First-principles data

formula & space group & system & functional & calculated direct gap E$_g$,dir [eV] \\
\hline
MgTiRhAl & F$\bar{4}$3m & at the lattice parameters of MgTiRhGa & TPSSh & 1.828 \\
ordered MgS$_{0.25}$Se$_{0.75}$ & Pmmm & - & GGA-PBEsol & 1.862 \\